ruthenium carbide (F-43m) by hybrid DFT (HSE06) => computed least direct gap 1.78 eV, computed band gap with spin-orbit coupling 1.28 eV, density 8.23 g/cm³, energy above competing phases 373 meV/atom
CsLu2CuTeSe3 (P3m1) by r2SCAN+rVV10 => volume 27.9 Å³/atom
CuMgZn2AlSe2S3 (C222_1), substitutional As impurity at the Se site (AsSe) by r2SCAN, against HSE06's band edges => defect's acceptor level, above the valence-band top 0.58 eV, defect's deepest level, from the nearer band edge 0.58 eV, peak energy of the acceptor's emission 1.83 eV, defect's classical barrier to capture 2.08 eV
Sr4Ti3Nb2O15 (R-3m) by DFT (r2SCAN) => bulk modulus 194 GPa
Cu16Ta3Nb12WO48 (C2) by DFT (r2SCAN) => shear modulus 28 GPa, Young's modulus 70 GPa
Na3AuO2 (Ibam) by the study of doping limits (r2SCAN, against HSE06's band edges) => p-type doping limit above the valence-band top -1.83 eV, n-type doping limit below the conduction-band bottom 1.02 eV
La2OTe2 (Ibam) by r2SCAN, at 300 K with vibrations => volume at 300 K with vibrations by r2SCAN 28.90 Å³ per atom
Hf3NiPt2AlSnSb (Imm2), neutral vacant Ni site (VNi) by DFT (r2SCAN) => change of the net moment by a vacancy 0.00 μB
K8Zn4Ge4O15 (P2_1) by DFT (r2SCAN) => volume 15.3 Å³/atom
TiGe2O6 (Pmn21) by DFT (r2SCAN) => energy of formation -2.31 eV/atom
In4Ga3O9(AsO4) (R-3) by r2SCAN+rVV10 => volume 11.8 Å³/atom
Cu4Zn (I4/mmm), (001) surface by r2SCAN+rVV10 => surface energy 1.80 J/m2
Hf8O15F2 (C2/c) by DFT (r2SCAN) => energy of formation -3.79 eV/atom
Ni2TiIn (Pmma) by DFT (r2SCAN) => computed band gap 0.00 eV
NaTbS2 (R-3m) by DFT (r2SCAN) (remark: 4f moments left out) => net moment 0.00 μB/atom
Ta4HgSe (P4mm) by r2SCAN+rVV10 => net moment 0.00 μB/atom
CsPd4AlGe2 (P4/mmm) by DFT (r2SCAN) => density 6.94 g/cm³, cohesive energy 4.00 eV/atom, states at Fermi level 0.454 per eV per atom
Na7Ir8O24 (R3) by DFT (r2SCAN) => volume 12.9 Å³/atom
FeSn(BO3)2 (R-3) by hybrid DFT (HSE06) => computed least direct gap 2.93 eV
KTiO2(OH)·H2O (P1) by DFT (r2SCAN) => depth of the self-trapped hole's level 2.37 eV, hole self-trapping energy 1.06 eV, depth of the level of a hole self-trapped on O 2.37 eV
Na3OF (Pnma) by DFT (r2SCAN) => energy of formation -1.91 eV/atom
RhTc2O6 (P42/mnm) by DFT (r2SCAN) => shear modulus 89 GPa, Young's modulus 240 GPa
MgZn2O3 (Cmc21) by the study of doping limits (r2SCAN, against HSE06's band edges) => p-type doping limit above the valence-band top 0.14 eV, n-type doping limit below the conduction-band bottom -1.28 eV
CdBeTe2 (P41212) by r2SCAN+rVV10 => density 5.39 g/cm³, energy above competing phases 83 meV/atom, cohesive energy 2.96 eV/atom
InSeF (C2/m) by r2SCAN+rVV10 => energy of formation -1.60 eV/atom
Co3RuAl4 (Im-3m) by DFT (r2SCAN) => spin polarisation of the current, negative for the minority spin 0.00 %, lowest plasma frequency of any direction 4.64 eV, highest plasma frequency of any direction 4.64 eV, resistivity times mean free path 15.9 10⁻¹⁶ Ω m², resistivity times mean free path, along the best axis 15.9 10⁻¹⁶ Ω m², resistivity times mean free path, along the worst axis 15.9 10⁻¹⁶ Ω m²
zinc orthostannate (R-3) by hybrid DFT (HSE06) => computed band gap 2.87 eV
Al6C5 (C2/m) by DFT (r2SCAN) => volume 11.1 Å³/atom
ZrGeSi (Cmcm) by DFT (r2SCAN) => volume 17.5 Å³/atom
Mn2GaO6 (Pbcn) by DFT (r2SCAN) => energy of formation -1.83 eV/atom
Yb2Ta6C7 (P-3m1) by DFT (r2SCAN) => volume 12.7 Å³/atom
yttrium monoxide (R-3m) by r2SCAN+rVV10 => bulk modulus 115 GPa